First-principles data

1. orthorhombic Be8HfTa3 in #69: r2SCAN+SOC volume 11.7 Å^3/atom
2. orthorhombic CdHg3Se3Te in #38: revTPSS volume 31.2 Å^3/atom